crystal  space group  case  theory  frequency below which heat is carried in 100 nm grains (50%) [cm-1]  frequency below which heat is carried in 100 nm grains (90%) [cm-1]
monoclinic B<sub>2</sub>Na<sub>3</sub>O<sub>6</sub>Sc  P2<sub>1</sub>/c  at a temperature of 300 K  r²SCAN  85  385
orthorhombic AgBaGdS<sub>3</sub>  Cmcm  at a temperature of 300 K  r²SCAN+rVV10  55  118
rhombohedral GaO<sub>24</sub>P<sub>6</sub>Sb<sub>3</sub>  R3  at a temperature of 300 K  r²SCAN  62  210
trigonal BaLi<sub>2</sub>MgO<sub>8</sub>P<sub>2</sub>  P-3  at a temperature of 600 K  r²SCAN  69  393
Sr2YCu2GaO7  Ima2  at 600 K  r²SCAN  79  501
monoclinic Hf<sub>2</sub>MnSe<sub>6</sub>Tl<sub>2</sub>  C2/m  at a temperature of 300 K  r²SCAN+rVV10  29  150
tetragonal LiN<sub>2</sub>U  I4<sub>1</sub>/amd  at a temperature of 300 K  r²SCAN  79  328
hexagonal AlNiS<sub>7</sub>Sm<sub>3</sub>  P6<sub>3</sub>  at a temperature of 300 K  r²SCAN  45  108